DFT (LDA) run on As1 Nb1 P1 Ta1 (Pmm2, #25), under biaxial strain of -1% in the (001) plane finished: near-Fermi-level density of states (DOS, window half-width ≈ 0.2 eV) = 0.123 states/eV per atom
DFT-r2SCAN run on TaTiSi (tantalum titanium silicide) (Fmmm, #69) finished: near-Fermi-level density of states (DOS, window half-width ≈ 0.2 eV) = 0.611 states/eV per atom, orientationally averaged unscreened plasma frequency = 3.776 eV, directionally averaged resistivity–mean free path product = 13.84 10⁻¹⁶ Ω m²